Calculated properties

* I2Br (space group #5), +0.5% [100] uniaxial strain: r²SCAN+D3(BJ) first-shell I bond distance (max.) 2.883 angstrom
* C14H12F12I2N2 (space group P-1), at 4 GPa: r²SCAN+D3(BJ) first-shell I bond distance (max.) 2.154 angstrom, relative change in volume ΔV/V0 -17.59 %
* K2SI3Br3 (space group #42): HSE first-shell I bond distance (max.) 2.699 angstrom
* ErSeI (space group #59), (001) plane strained biaxially by +0.5%: rVV10 (remark: not the ground state) first-shell I bond distance (max.) 3.053 angstrom, strain along the (001) plane normal -0.872 %
* hexaiodobenzene (periodobenzene), (001) plane strained biaxially by -0.75%: HSE06+D3 first-shell I bond distance (max.) 2.092 angstrom
* C13H6F3I2N (space group #19): HSE06+D3 first-shell I bond distance (max.) 2.095 angstrom
* C5H3I2N (space group #42), 2 GPa: HSE06+D3 first-shell I bond distance (max.) 2.090 angstrom, relative change in volume ΔV/V0 -14.79 %
* iodine(III) chloride (ICl3) (space group #2), 0.5 GPa: HSE06+D3 first-shell I bond distance (max.) 2.353 angstrom, relative change in volume ΔV/V0 -7.156 %
* HI3 (space group #11), 4.5 GPa: HSE06+D3 first-shell I bond distance (max.) 2.783 angstrom, relative change in volume ΔV/V0 -32.43 %
* PtI2Br (space group #15), (001) plane strained biaxially by +1%: HSE first-shell I bond distance (max.) 3.478 angstrom
* HgBrI (space group #36): HSE06+D3 first-shell I bond distance (max.) 2.617 angstrom
* C6H3I2NSe3 (space group P-1), -1.5% uniaxial strain along [010]: r²SCAN+D3(BJ) first-shell I bond distance (max.) 2.106 angstrom, average transverse strain 0.509 %
* C4H6I2N2Zn (space group #63), 2 GPa: r²SCAN+D3(BJ) first-shell I bond distance (max.) 2.515 angstrom, relative change in volume ΔV/V0 -13.34 %
* IF5 (space group Cmc21), at 3 GPa: HSE06+D3 first-shell I bond distance (max.) 1.925 angstrom, relative change in volume ΔV/V0 -15.42 %
* C3H4I2O2 (space group #14), 1.5 GPa: HSE06+D3 first-shell I bond distance (max.) 2.133 angstrom, relative change in volume ΔV/V0 -12.40 %
* bismuth selenide iodide (BiSeI) (space group #11), (100) plane strained biaxially by +1%: r²SCAN+D3(BJ) first-shell I bond distance (max.) 3.350 angstrom, strain along the (100) plane normal -1.383 %